DFT results

[DFT (LDA)] SnGeSi4 [P3m1], neutral vacancy on the germanium sublattice (VGe) (next to 1 Ge and 3 Si), 36-atom supercell, referenced to the pure elements (remark: doubtful: it includes the strain energy of another functional's geometry): E_form = 0.78 eV